Calculated properties

LiFeH3 (space group #221)
functional: r²SCAN
mass per unit volume: 3.33 g/cm3
E_compound − E_competing phases: 136 meV per atom
E_coh per atom: 2.74 eV/atom

TaSbO4F2 (space group #46)
functional: r²SCAN
mass per unit volume: 4.68 g/cm3
E_coh per atom: 5.42 eV/atom